We ran PBE on Al2 Cr3 Li5 O10 (P-1, #2) and found that its energy of formation is -2.32 eV/atom. We ran HSE06 on Ag1 In1 S4 Zn2 (I-4, #82) and found that its theoretical least direct gap is 2.14 eV. When magnesium aluminum oxide (Imma, #74) is calculated with r²SCAN, the density is 3.64 g/cm³ and the cohesive energy is 6.11 eV/atom. In the lab, MgAl2O4 (Fd-3m) shows a cohesive energy of 6.101 eV per atom. In the lab, MgAl2O4 (spinel, Fd-3m) shows a density of 3.58 g/cm³. When Fr1 In1 Se2 (C2/c, #15) is calculated with r2SCANh, the theoretical band gap is 2.92 eV. We ran r²SCAN on Ba1 Fe2 O6 Pb1 (P4/mmm, #123) and found that its density is 7.72 g/cm³, its energy above competing phases is 69 meV/atom, its cohesive energy is 4.88 eV/atom and its states at Fermi level is 0.12 per eV per atom. When LiMn2Al (F-43m) is calculated with r²SCAN, the energy of formation is -0.17 eV/atom. We ran r2SCAN+rVV10 on Cl1 Sb1 Te1 (P3m1, #156) and found that its volume is 31.1 Å³/atom. When elpasolite K2LiAlF6 (start: r²SCAN) is calculated with GW (G0W0 from r2SCAN), the theoretical band gap is 13.00 eV.